DFT results

InGaZnO4 (amorphous, low density, 4.75 g/cm³), O atom (bonded to 3 In and 1 Zn; 2.61 Å from the defect) at an O vacancy (charge +2; the missing O was bonded to 2 In and 1 Ga; nearest metals Ga at 2.1 Å, In at 2.3 Å, In at 3.2 Å, In at 3.2 Å and Zn at 4.0 Å) by HSE06 on r2SCAN geometries (remark: such values missed their lab check; a learned potential made the glass; includes a lasting rearrangement of the glass) => C_Q(¹⁷O) -3.42 MHz
amorphous In-Ga-Zn oxide (In:Ga:Zn = 5:1:3), O atom (bonded to 2 In and 2 Zn; 2.59 Å from the defect) at interstitial H (charge -1; as H on metal; nearest metals In at 1.8 Å, In at 1.9 Å, Zn at 2.7 Å, Zn at 3.4 Å and In at 3.4 Å) by r²SCAN (remark: not checked against measurements; a learned potential made the glass; usually not the lowest form at this charge; includes a lasting rearrangement of the glass; without the cell's charged background, about 0.2 eV higher per unit of positive charge; with the core hole its sign may differ) => O 1s binding energy shift without final-state effects, relative to the O average in the defect-free film 0.13 eV, O 1s BE shift (initial state only, same atom, defective minus pristine) -0.29 eV
amorphous In-Ga-Zn oxide (In:Ga:Zn = 10:1:1), O atom (bonded to 4 In; 3.09 Å from the defect) (the higher in coupling of 2 such) at an O vacancy holding two H (charge +2; as one H on metal and a hydroxyl; the missing O was bonded to 2 In and 1 Ga; nearest metals Ga at 1.8 Å, In at 2.0 Å, In at 2.3 Å, In at 3.2 Å and In at 3.5 Å) by LAK on r2SCAN geometries (remark: such values missed their lab check; a learned potential made the glass) => C_Q(¹⁷O) 1.82 MHz
hydroxylated hexagonal La2O3(0001) surface with 10.0 OH/nm², band of the antisymmetric La-O stretch of OH bonded to three La (mixed with the bend of OH bonded to three La; 4 modes per cell), 1.2 nm² per periodic cell by rev-vdW-DF2 (remark: such values missed their lab check in r2SCAN+rVV10; one of several forms of this termination; less sure, as it couples to atoms that were held) => harmonic freq. (intensity-weighted avg.) 380 cm-1